According to r²SCAN, with independent particles, Ba₅Ga₂Bi in I4/mcm, #140 has a film k at 365 nm of 1.97 and a n_film(365 nm) of 2.25.
At the r²SCAN+rVV10, with independent particles level, FeTa₃S₆ in P6₃22, #182 shows a film k at 365 nm of 1.51 and a n_film(365 nm) of 3.21.
According to r²SCAN, with independent particles, Heusler Fe₂TiSn has a film k at 365 nm of 2.78 and a n_film(365 nm) of 2.68.
According to r²SCAN, with independent particles, α-WB in I4₁/amd, #141 has a film k at 365 nm of 2.69 and a n_film(365 nm) of 2.28.
At the r²SCAN, with independent particles level, Y₆O in Pnma, #62 shows a film k at 365 nm of 2.07 and a n_film(365 nm) of 1.41.
According to r²SCAN, with independent particles, GdCdSn in P63/mmc has a film k at 365 nm of 2.70 and a n_film(365 nm) of 2.68.
At the r²SCAN, with independent particles level, BaNb₇O₉ in P4/mmm, #123 shows a film k at 365 nm of 2.02 and a n_film(365 nm) of 1.93.
At the r²SCAN with the gap of HSE06, with independent particles level, calcite-type ScBO3 in R-3c shows a film k at 365 nm of 0.00 and a n_film(365 nm) of 1.89.
According to r²SCAN+rVV10, with independent particles, MgPt₇ in Fm-3m, #225 has a film k at 365 nm of 2.79 and a n_film(365 nm) of 1.57.
At the r²SCAN, with independent particles level, BaLa₂O₂ in I4/mmm, #139 shows a film k at 365 nm of 0.72 and a n_film(365 nm) of 1.32.
At the r²SCAN, with independent particles level, Tm₄CuAg₃Hg₂ in Amm2, #38 shows a film k at 365 nm of 2.24 and a n_film(365 nm) of 2.17.
According to r²SCAN, with independent particles, In4C3 in R-3m has a film k at 365 nm of 2.38 and a n_film(365 nm) of 3.38.